Simulation summary

| compound | symmetry | system | method | remark | Sharvin conductance per unit area for current along the wire axis at 300 K [×10¹⁵ S/m²] |
|---|---|---|---|---|---|
| TaSi₂ | P6₂22 | free-standing wire, 0.47 nm across and running along [0001],, periodic Ta₃Si₅ cell of 8 atoms, competing spin-polarized solution, site moments reaching 0.04 μ_B and adding up to 0.11 μ_B per cell | DFT-r2SCAN | not checked against measurements; very sensitive to the Fermi level; another spin state competes | 0.760 |